Computed values

Crystal, Symmetry, Method, Formation energy from the elements [eV per atom]
Li2CdSnS4, Pmn21, r2SCAN+rVV10, -1.01
F3 Rb1 Sn1, Pmmn, r2SCAN+rVV10, -2.73
LiCaAlF6, P-31c, r2SCAN+rVV10, -3.90
O3 Te1 Tl2, P6_3, hybrid DFT (HSE06), -0.81